Simulation summary

crystal	space group	system	functional	remark	directionally averaged hole effective mass (harmonic mean) [m_e]
Cs6O2ICl	P-6m2	-	PBE	doubtful	3.504
Ga2SeS	-	sheet	LDA	doubtful	4.037
Al5P4As	R3m	-	r2SCAN	-	0.386
Sn3SSe5	P31m	-	r2SCAN+rVV10	-	1.071
Sc2TiSiO7	Cm	-	revTPSS	doubtful	4.520
Al5As3Sb2	Cm	-	PBEsol	doubtful	0.212
Cs2CdHgCl6	Fm-3m	-	LDA	doubtful	0.468
LiO4I	I41/a	-	PBE+D3(BJ)	-	3.191